Simulation summary

Compound	Space group	System	Theory	Remark	Result
cubic Sc2O3	Ia-3	interstitial Au, in the growth that favours it most, with chemical potentials relative to the elements of 0 eV for Au	r²SCAN with HSE06 band edges	a lower state may be missing; not checked against measurements	formation energy with Fermi level at valence band top (charge +2) 1.20 eV; formation energy with Fermi level at valence band top (charge +1) 2.82 eV; formation energy with Fermi level at valence band top (charge 0) 6.94 eV; formation energy with Fermi level at valence band top (charge -1) 10.34 eV; formation energy with Fermi level in mid gap 5.67 eV
baddeleyite-type hafnium dioxide	-	complex formed by a substitutional Ti impurity at the Hf site and a substitutional Mg impurity at the Hf site, charge -1, spin 1/2, about C1 symmetry, nucleus: Hf with 7 O at 2.05 to 2.23 Å, 2.23 Å from the atom with the most spin	HSE06	this charge is never the stable one; the isotropic part lacks core polarization	principal ¹⁷⁷Hf hyperfine value (smallest in size) -16.1 MHz; principal ¹⁷⁷Hf hyperfine value (middle in size) -16.9 MHz; principal ¹⁷⁷Hf hyperfine value (largest in size) -18.2 MHz